Formula & Space group & System & Functional & Result \\
\hline
CaRu2BPb2 & P4/mmm, #123 & - & DFT (LDA) & density of states within about 0.2 eV of the Fermi energy 0.365 states/eV per atom \\
BiTaO4 & I41/amd, #141 & - & DFT-r2SCAN & 50th-percentile optical transition energy 7.454 eV \\
Ca2CoNi3 & C2/m, #12 & uniaxially strained by +3.6% along [010] & DFT-HSE06 & calculated Eg 0.0 eV \\
Mn4CoAl5 & P4/mmm & -0.5% biaxial strain in the (001) plane & PBEsol+DMFT & largest persistent d-electron local moment in the paramagnet 2.548 μ_B; largest instantaneous d-shell magnetic moment 2.958 μ_B \\
Fe2Co3 & P3m1, #156 & uniaxially strained by -2% along [0001] & EAM (force field) & strain-induced change in total energy 3.868 meV per atom; uniaxial stress σ (positive in tension) -5.530 GPa \\
NaLiSn4Cl10 & I422, #97 & - & DFT-PBEsol & conduction-band effective mass 0.52 m_0 \\
GdLu5N6 & C2/m, #12 & - & DFT-r2SCAN & cell volume per atom 14 Å³/atom \\
Eu4Sb2O & I4/mmm, #139 & - & SevenNet-l3i5 (machine-learned potential) & cell volume per atom 29 Å³/atom \\